Computed values

Formula & Symmetry & System & Functional & Remark & Result \\
\hline
a-SiO$_{2}$ (4.1 OH/nm²) & - & surface O atom (bonded to Si; accepting an H bond from N, accepting an H bond from O; 0.1 Å below the adsorbate-free surface's top heavy atom) beside reacted tBuNH2 (turned into C4H12N (with H from the slab, with no bond to the surface)), adsorption density 0.69 nm⁻² & HSE06 ΔSCF on r2SCAN+rVV10 geometries & its lab check passed, but had no case like this; one small patch, and a learned potential made the glass; the surface is metastable, as it has a lower form; other products may be lower & O 1s binding energy (referenced to the vacuum level of the adsorbate-free surface, calibrated to one measured line) 536.15 eV; ΔE$_{B}$(O 1s) relative to the substrate line -2.02 eV \\
uncharged aqueous species [TiF$_{3}$(H$_{2}$O)$_{3}$] & - & oct., spin mult. 2 & B3LYP-D4/C-PCM with no outer waters & - & bond distance d(O–H) for the H with the most positive atomic charge 0.971 Å; zero point energy E$_{ZP}$ 207.3 kJ/mol; Ti coordination number 6 \\
($\bar{1}$11) face of β-ZrF$_{4}$ & - & reaction Zr(NMe2)* + 3 F* → Zr vacancy + ZrF3(NMe2)(g) at a top Zr atom (originally bonded to 6 F), 1.80 nm² surface cell & rev-vdW-DF2//r2SCAN+rVV10 & not checked against measurements & desorption energy of the volatile etch product 2.34 eV \\
Si (silicon) & - & $\mathrm{Au_{Si}}$-$\mathrm{F_{i}}$ pair, charge -1, spin 1/2, about Cs symmetry, nucleus: Si with 4 Si at 2.35 to 2.36 Å, 3.79 Å from the atom with the most spin & PBEsol on HSE06 geometries & a mean over unlike nuclei or directions; sensitive to the k-mesh & site spin magnetisation (Voronoi-cell integration) 0.031 electrons \\
decomposition of adsorbed Mo(PF$_{2}$)(PF$_{3}$) to adsorbed Mo(PF$_{3}$) and adsorbed PF$_{2}$ on the Mo(110) surface & - & - & RPBE//rev-vdW-DF2 & this method puts whole depositions too far uphill & surface reaction energy ΔE, each adsorbate in its own cell -0.08 eV \\
Li–Ni pair (neutral atoms, isolated) & - & lowest state found, E(AB) − E(A) − E(B) & scalar-relativistic MP2 & not checked against measurements & interatomic potential energy U(r) at r = 0.7 Å 58.45 eV; interatomic potential energy U(r) at r = 0.8 Å 32.87 eV; interatomic potential energy U(r) at r = 0.9 Å 19.33 eV; interatomic potential energy U(r) at r = 1.4 Å 1.651 eV; interatomic potential energy U(r) at r = 1.5 Å 0.555 eV; interatomic potential energy U(r) at r = 1.6 Å -0.238 eV \\
gas-phase electron-impact dissociative ionization IrH$_{2}$F$_{2}$ + e⁻ → F⁺ + IrH$_{2}$F + 2e⁻ & - & - & ωB97M-V//ωB97X-D3(BJ) & not checked against measurements & thermodynamic threshold (T = 0 K) 21.56 eV \\
gas-phase dissociative electron attachment e⁻ + SiH3(iPr) → SiH3 + iPr⁻ & - & - & B2GP-PLYP-D3(BJ)//ωB97X-D3(BJ) & not checked against measurements & thermodynamic threshold (T = 0 K) 3.70 eV \\
4H-silicon carbide & P6$_{3}$mc, No. 186 & $\mathrm{V_{Si}}$-$\mathrm{O_{i}}$ pair, 4H polytype, charge -1, spin 1/2, on the hexagonal site of Si, about Cs symmetry, nucleus: Si with 4 C at 1.82 to 1.89 Å, 1.82 Å from the atom with the most spin, mean of 2 alike & DD-PBE0 on HSE06 geometries & - & site spin magnetisation (Voronoi-cell integration) 0.014 electrons \\
rutile-type TiO$_{2}$ & - & fully strained epitaxial (100) film on WO$_{2}$, C2 phase & HSE06 on r2SCAN+rVV10 geometries & not checked against measurements; one mode may be slightly unstable & computed VBM–CBM gap 3.7 eV \\
HfO$_{2}$:Ta,N (P21/c monoclinic) with 12.5% cation-site Ta and 6.25% anion-site N & - & zero pressure, one Hf$_{28}$Ta$_{4}$O$_{60}$N$_{4}$ SQS & HSE06 & not checked against measurements & shortest lattice parameter of the pseudocubic cell 5.107 Å; intermediate pseudo-cubic cell parameter 5.151 Å; longest pseudocubic lattice parameter 5.294 Å \\
[1$\bar{1}$0] asymmetric tilt boundary Σ9(771)/($\bar{5}$$\bar{5}$7) of fcc Ir & - & - & PBEsol + spin-orbit coupling + Landauer transport & the same calculation in r2SCAN missed its lab check; may not be converged & specific resistance (resistance × area) 0.629 fΩ m²; mean probability of electron backscattering into the (771) grain for incidence from that grain 55.2 %; mean probability of electron backscattering into the ($\bar{5}$$\bar{5}$7) grain for incidence from that grain 53.3 %; conductance per area from the Landauer formula 0.8623 ×10¹⁵ S/m² \\
gas-phase dissociation GeMe2(NH2) → GeMe(NH2) + CH3 & - & - & CCSD(T)//ωB97X-D3(BJ) & not checked against measurements & dissociation energy at 0 K 1.46 eV \\
vacant Si site near the interface between a SiO$_{2}$ overlayer and Si$_{0.75}$Ge$_{0.25}$(001) constrained to the in-plane lattice of Si & - & Si$_{0.75}$Ge$_{0.25}$ side of interface 2, d = 3.3 Å, NN = 1 Ge + 3 Si & HISS & one site in one model; shallow levels aren't counted; the defect moves or rebonds away from this site & equilibrium defect charge state across the full band gap of Si$_{0.75}$Ge$_{0.25}$ -1 e \\
gaseous TeF & - & name: tellurium monofluoride & ωB97M-V//ωB97X-D3(BJ) & - & Te(5p) character of the hole left by vertical ionisation 93 %; F(2p) character of the hole left by vertical ionisation 6 %; r$_{rms}$ (ionized orbital, vertical ionization) 1.6 Å \\
HfZrO$_{4}$ (HZO) & Pc, No. 7 & $\mathrm{F_{O}}$-$\mathrm{V_{O}}$ pair, ordered phase of the alloy, minimum-energy defect configuration at each q & HSE06 & not checked against measurements & relaxation volume ΔV$_{rel}$ of the -3 charge state, Fermi energy at the valence band edge 7.2 Å3; charge-state -3 relaxation volume, Fermi level pinned to the conduction band edge 1.9 Å3; change in formation energy per unit tensile biaxial strain in the (001) plane for charge state -3 with the Fermi level at the valence band maximum -25 meV/%; ∂E$_{form}$/∂ε for [100] uniaxial loading with free lateral relaxation, tensile strain positive, charge -3, Fermi energy at the VBM 105 meV/% \\
gas-phase ion-pair formation e⁻ + Y(EtCp)2 → Y(EtCp)⁺ (rearranged) + EtCp⁻ + e⁻ & - & - & B2GP-PLYP-D3(BJ)//ωB97X-D3(BJ) & not checked against measurements & thermodynamic threshold (T = 0 K) 7.78 eV \\
gaseous RuBr⁻ & - & quintet, anion of: ruthenium monobromide & ωB97X-D3(BJ) & - & zero-point energy 0.012 eV; harmonic wavenumber (ω$_{e}$) 187 cm^-1 \\
tetragonal barium titanate & P4mm, No. 99 & $\mathrm{Rh_{Ti}}$ defect, growth conditions chosen to minimise the dopant's formation energy, chemical potentials of -0.9 eV (Rh) and -8.58 eV (Ti) referenced to the elements & r2SCAN with HSE06 band edges & the perfect host is probably unstable at 0 K; not checked against measurements & charge-state +2 formation energy (E$_{F}$ at the VB maximum) -1.76 eV; charge-state +1 formation energy (E$_{F}$ at the VB maximum) -0.90 eV; charge-state 0 formation energy (E$_{F}$ at the VB maximum) 0.29 eV; charge-state -1 formation energy (E$_{F}$ at the VB maximum) 1.63 eV; charge-state -2 formation energy (E$_{F}$ at the VB maximum) 4.60 eV; formation energy (E$_{F}$ = E$_{g}$/2) -0.02 eV \\
H2O adsorbed on bare monoclinic HfO2(001) & - & coverage 0.95 per nm², intact & ωB97M-V//r2SCAN+rVV10 & the surface is metastable, as it has a lower form; at best metastable, as a reacted form is lower in r2SCAN+rVV10 & E$_{ad}$ (negative values indicate attraction to the surface) -1.61 eV \\
periodic stack of TiO$_{2}$ and HfO$_{2}$ (100) layers sharing one rutile lattice & - & 1 and 1 cation planes in turn, stress-free, space group Cmm2, the ideal rutile cell's axes, single domain at 0 K and fixed strain & r2SCAN+rVV10 with PBEsol's Born charges and ε∞ & this method missed its lab check; the cell is polar, so this may be a frozen ferroelectric's response; undoped rutile TiO2 comes out much too soft & smallest principal component of the static permittivity tensor 30.3; second-largest principal static dielectric constant 34.0; maximum principal static relative permittivity 38.4 \\
monoclinic P21/c Hf$_{0.5}$Zr$_{0.5}$O$_{2}$ with 6.25% cation-site Ca doping and 3.12% of O sites vacant for charge compensation & - & zero pressure, one Hf$_{15}$Zr$_{15}$Ca$_{2}$O$_{62}$ SQS & r2SCAN+rVV10 & - & ECN of O 3.4; average first-shell bond length of O 2.134 Å \\
low-density a-InGaZnO$_{4}$ (ρ = 4.75 g/cm³) & - & O atom (bonded to 1 Ga and 2 Zn at 1.81 to 1.92 Å), no defects, quench #8 & r2SCAN & such values missed their lab check; a learned potential made the glass & ¹⁷O quadrupolar coupling constant C_Q 3.72 MHz; EFG tensor asymmetry 0.28 \\
CH2C(CH)CH2 adsorbed on Al/Rh-terminated RhAl(110) & - & - & RPBE//rev-vdW-DF2 & the same calculation in rev-vdW-DF2 missed its lab check & ΔE$_{f}$ [CH$_{4}$(g)/H$_{2}$(g) reference] 5.90 eV \\
gas-phase reaction Ba(hfac)2 → Ba(hfac) + hfac & - & hfac: hexafluoroacetylacetonato & a collision-limit estimate on ωB97M(2)//PBE0-D3(BJ) & not checked against measurements & log₁₀ of the upper-bound high-pressure-limit rate coefficient in s⁻¹ at 200 °C -33.5; log₁₀ of the upper-bound high-pressure-limit rate coefficient in s⁻¹ at 300 °C -24.0; log₁₀ of the upper-bound high-pressure-limit rate coefficient in s⁻¹ at 400 °C -17.3 \\
rutile-structured TiO$_{2}$ with 1 zinc substituted for titanium and 1 missing oxygen atom per 16 formula units & - & stress-free monoclinic cell (Cm), most stable ordering examined, axes of the rutile prototype with a ≤ b, constant-strain values for one domain at 0 K & PBEsol & the same calculation in r2SCAN+rVV10 missed its lab check; seems to include a switch that may be irreversible; the cell is polar, so this may be a frozen ferroelectric's response; undoped rutile TiO2 comes out much too soft & dielectric constant along c between fields of ±1 MV/cm 280; induced polarization at 1 MV/cm in the stiffer direction along the c axis 12.83 μC/cm2; capacitive energy density on charging to 1 MV/cm along +c or −c, whichever is dielectrically stiffer 5.66 J/cm³; induced polarization at 1 MV/cm in the softer direction along the c axis 36.63 μC/cm2; energy storage density at 1 MV/cm in the softer direction along the c axis 11.40 J/cm³ \\
GaN & F-43m & inclusion of four hexagonally stacked layers on (111), both faces together & r2SCAN & - & expansion normal to the fault plane -0.013 Å; electron potential-energy step across the fault, towards the cation face 0.356 eV \\
Rh(C2H4)2Cp adsorbed on Rh(111) precovered with 1.3 (Cp) per nm² & - & 1.57 nm² cell & rev-vdW-DF2 & this method missed its lab check on clean surfaces & formation energy (against Rh(C2H4)2Cp(g)) -1.09 eV; change in E$_{ads}$ with respect to the pristine surface (positive = less strongly bound) 0.32 eV \\
amorphous oxide of In and Ga in the atomic ratio 1:5 & - & O atom (bonded to 1 In and 2 Ga; 1.58 Å from the defect) at interstitial H (charge -1; as a hydroxyl; nearest metals Ga at 2.3 Å, Ga at 2.4 Å, In at 2.6 Å, Ga at 2.8 Å and Ga at 3.0 Å) & LAK on r2SCAN geometries & such values missed their lab check; a learned potential made the glass; metals trap two of the electrons, and in HSE06 such forms are almost never as stable as charge +1 & ¹⁷O quadrupolar coupling constant C_Q 3.23 MHz \\
atomic platinum adsorbed on the Pt-terminated (101) surface of Pt$_{2}$Si in the I4/mmm structure & - & ideal surface with the energetically preferred termination & PBEsol + transition-state theory with r2SCAN vibrations & the same calculation in r2SCAN missed its lab check on pure metals' adatoms; this ideal face wouldn't be stable in equilibrium & log10 of the defect diffusion coefficient in cm²/s at 300 °C perpendicular to [010] -7.4; log10 of the surface diffusion coefficient for mass transport times layer thickness, δD_s in cm³/s, at 100 °C across [010] for the stoichiometric crystal -37.0; log10 of the surface diffusion coefficient for mass transport times layer thickness, δD_s in cm³/s, at 300 °C across [010] for the stoichiometric crystal -27.3; log10 of the surface diffusion coefficient for mass transport times layer thickness, δD_s in cm³/s, at 400 °C across [010] for the stoichiometric crystal -24.6 \\
gaseous nPr & - & name: propyl radical & ωB97M-V//ωB97X-D3(BJ) & not checked against measurements & vertical ionization potential 8.24 eV; adiabatic ionization potential with rearrangement of the cation 7.09 eV \\
an interstitial O2 molecule in amorphous In-Ga oxide (In:Ga = 2:1) & - & at a site beside a void where it rests at charge 0 as a triplet O2 molecule, with O bonded to Ga at 2.33 Å, and O bonded to In at 2.41 Å & HISS & a learned potential made the glass; not checked against measurements, and a related check on crystals missed; one site in one model & trap depth E$_{c}$ − E$_{t}$ (0/−) 1.80 eV \\